The (101) surface of orthorhombic Sr2Ge (space group Pnma) (ending in SrGe over Sr, from the bulk band edges) was studied in HSE06 hybrid DFT, where its EA equals 2.20 eV.
Within r2SCAN+rVV10 with HSE06 band edges, W at the Cd position in zinc-blende CdTe is found to have a number of unpaired electrons per defect of charge +2 of 2 and a number of unpaired electrons per defect of charge +1 of 3.
Within r2SCAN+rVV10, monoclinic TaV2Se6 (space group C2/m) is found to have a calculated monolayer Eg (gapped spin channel) of 0.15 eV.
Within r2SCAN meta-GGA, a (100)-oriented orthorhombic MgV2O6 surface (space group Amm2) (terminated by a half layer of VO over 2 O, from the bulk band edges) is found to have an E_vac − E_VBM of 8.38 eV.
Pr at the Bi position in orthorhombic Ag2BiSbSe4 (space group Imma) (Δμ at the growth limit of lowest defect ΔHf) was studied in r2SCAN with HSE06 band edges, where its formation energy at the VBM for charge state 0 equals 0.22 eV.
Within r2SCAN+rVV10 with HSE06 band edges, a native Au interstitial in orthorhombic Au2(SeO3)2(SeO4) (space group Cmc21) (in equilibrium with the host's decomposition products) (remark: further charges may be stable) is found to have a formation energy with the Fermi level at midgap of 0.82 eV.
Within HSE06 hybrid DFT, a vacancy on the Se sublattice in tetragonal ordered Mg0.25Zn0.75Se (space group I-42m) is found to have a (0/2+) charge transition level above the VBM of 1.63 eV and a (0/2+) charge transition level below the CBM of 1.05 eV.
S on O's site next to interstitial Cu in monoclinic HfO2 (space group P21/c) was studied in HSE06 hybrid DFT (remark: S_O–Cu_i(+6) may not be converged; a level of S_O–Cu_i may be missing), where its M_tot (q = +6) equals 1 μ_B.